Calculated properties

## OH-terminated α-Al2O3(0001) with 15.3 bridging OH nm⁻², band of the O-H stretch of OH bonded to two Al (the lower in wavenumber of 2 such; 3 modes per cell) at the reacting site before the step O-H* + MoF6 → O-MoF5* + HF, 1.4 nm² supercell
DFT (PBEsol) results
remark: not checked against measurements; rough, from few k-points
per-cell infrared absorption intensity summed over x and y in the surface plane: 80 km/mol

## underdense amorphous InGaZnO4 of density 5.53 g/cm³, Zn atom (neighbours O at 1.93, 1.94 and 2.07 Å; H at 1.76 Å; nearest metal In at 2.84 Å; 1.76 Å from the defect) at interstitial H (charge -1; as H on metal; nearest metals Zn at 1.8 Å, In at 1.9 Å, Zn at 2.5 Å, Ga at 2.8 Å and In at 3.1 Å)
LAK on r2SCAN geometries results
remark: such values missed their lab check; a learned potential made the glass; usually not the lowest form at this charge
zinc-67 quadrupolar coupling C_Q: -31.0 MHz
η (EFG): 0.50

## CH3Cl/CoSi2(111) (Si-terminated)
detailed balance with unit sticking on optB88-vdW//rev-vdW-DF2 results
remark: the same calculation in rev-vdW-DF2 missed its lab check on binding energies
log10(k_des/s⁻¹) at 200 °C: 11.2
log10(k_des/s⁻¹) at 300 °C: 11.6
log10(k_des/s⁻¹) at 400 °C: 11.9

## amorphous SiO2 with 4.1 OH/nm², trichloro(cyclopentadienyl)hafnium adsorbed on a full inhibitor layer of bis(dimethylamino)dimethylsilane (bound by SiMe2(NMe2)2 + H* → SiC4H12N* + C2H7N; 2.1 per nm²), less one molecule per cell,, 1.45 nm² surface unit cell
transition-state theory on HSE06-D3(BJ)//r2SCAN+rVV10 results
remark: not checked against measurements; one patch of a glass that a learned potential made; the reference layer relaxed to a lower form; the slab has a lower form; with estimated vibrations
Arrhenius desorption activation energy of the intact molecule at 250 °C: 0.74 eV
150 °C rate constant for desorption as the intact molecule, as log10(k/s⁻¹): 9.0
250 °C rate constant for desorption as the intact molecule, as log10(k/s⁻¹): 10.7
350 °C rate constant for desorption as the intact molecule, as log10(k/s⁻¹): 11.8